With LMBJ, we obtain for lithium zinc phosphide (LiZnP) (space group No. 216) (-3% equibiaxial strain in (111)) a calculated Eg (direct) of 2.703 eV.
Calculations on InAlSb2 (space group Pmn21) with r2SCAN+D3(BJ)+SOC yield a calculated Eg (direct) of 0.687 eV.
Calculations on ordered Y2S2.5Te0.5 (space group No. 12) with DFT-r2SCAN yield a calculated Eg (direct) of 0.680 eV.
Calculations on NaCdIrH6 (space group No. 216) (7.5 GPa) with DFT-PBEsol yield a calculated Eg (direct) of 3.698 eV.
Calculations on Fr2RhF5 (space group P4/mmm) (-1% biaxial strain in the (001) plane) with DFT-HSE06 yield a calculated Eg (direct) of 2.609 eV and a largest on-site spin moment of 0.002 μB.
With HSE12, we obtain for NaCd2InSe2S2 (space group No. 42) a calculated Eg (direct) of 2.487 eV.
With HLE17, we obtain for Ca4AsSeSCl (space group No. 119) a calculated Eg (direct) of 1.947 eV.
With TPSSh, we obtain for Mg2CdHgZn2Te6 (space group No. 3) a calculated Eg (direct) of 1.152 eV.
Calculations on Ba3Sb2 (space group P-3m1) with DFT-HSE06 yield a calculated Eg (direct) of 1.134 eV.
With HSE12, we obtain for Ba2HFCl2 (space group No. 115) (using the Sr2HFCl2 cell parameters) a calculated Eg (direct) of 5.063 eV.
Calculations on PbSiO4 (space group No. 113) (using the SnSiO4 cell parameters) with GW (G0W0@HSE06) yield a calculated Eg (direct) of 2.917 eV.
Calculations on Cs2OsO2F4 (space group No. 12) with DFT-HSE06 yield a calculated Eg (direct) of 3.246 eV.
Calculations on LiCuInAlTe4 (space group No. 82) (uniaxial strain ε = +3% along [110]) with DFT-HSE06 yield a calculated Eg (direct) of 2.053 eV.
Calculations on SrCa2SSe2 (space group No. 71) (-2.4% equibiaxial strain in (001)) with DFT-PBEsol yield a calculated Eg (direct) of 2.399 eV.
Calculations on ZnHg2TeSSe (space group No. 4) with HSE12 yield a calculated Eg (direct) of 1.147 eV.
With DFT (LDA), we obtain for Sn6SiO8 (space group F-43m) a calculated Eg (direct) of 1.803 eV.
With DFT-HSE06, we obtain for Ag2HgSe4 (space group No. 88) a calculated Eg (direct) of 0.964 eV and a directionally averaged hole effective mass (harmonic mean) of 0.490 m₀.
Calculations on Cs2YbCl4 (space group I4/mmm) (+0.75% biaxial strain in the (001) plane) with r2SCAN50 yield a calculated Eg (direct) of 6.936 eV, a strain energy per atom of 0.573 meV per atom and a direction-averaged in-plane stress σip (positive for tension) of 0.340 GPa.
Calculations on ordered BeS0.5Te0.5 (space group No. 122) (+2.4% equibiaxial strain in (001)) with DFT-HSE06 yield a calculated Eg (direct) of 2.750 eV.
Calculations on ordered Cd0.8Mg0.2S (space group No. 160) with optB88-vdW yield a calculated Eg (direct) of 1.192 eV.
Calculations on B5PAsSb3 (space group No. 160) (+1.5% equibiaxial strain in (10-10)) with MS-B86bl yield a calculated Eg (direct) of 1.236 eV.
With N12, we obtain for GeAsSe (space group Pnna) (+2.25% uniaxial strain along [010]) a calculated Eg (direct) of 1.555 eV.
With DFT-HSE06, we obtain for SrHfP2O8 (space group No. 164) a calculated Eg (direct) of 6.086 eV.
Calculations on ZnHg3S4 (space group Amm2) with DFT-r2SCAN yield a calculated Eg (direct) of 0.384 eV.
With SOGGA11, we obtain for ordered Sr0.5Ca0.5ZrO3 (space group No. 26) a calculated Eg (direct) of 4.052 eV.
With DFT-HSE06, we obtain for ordered Sr0.5Ca0.5ZnCl4 (space group No. 82) (shear strain of +1.8% between the [001] and [110] directions) a calculated Eg (direct) of 5.941 eV.
Calculations on Pb4MgSe2Te3 (space group No. 160) with MGGAC yield a calculated Eg (direct) of 1.249 eV.
With DFT-HSE06, we obtain for In5GaAs6 (space group No. 157) (using the In5GaP6 cell parameters) a calculated Eg (direct) of 1.105 eV.
With B3LYP, we obtain for Mg2BN2Br (space group No. 15) (8 GPa) a calculated Eg (direct) of 5.805 eV.
Calculations on Sc5AlN6 (space group P2/m) with r2SCAN0 yield a calculated Eg (direct) of 2.132 eV.
With EV93, we obtain for Ba2SrCl6 (space group No. 189) (shear strain of +1.5% between the [1-100] and [0001] directions) a calculated Eg (direct) of 5.059 eV.
With TM, we obtain for strontium dioxide (SrO2) (space group No. 63) (uniaxial strain ε = +1.5% along [001]) (remark: doubtful: it relaxed to a cell whose proportions differ from the given one's by over 8%) a calculated Eg (direct) of 2.763 eV.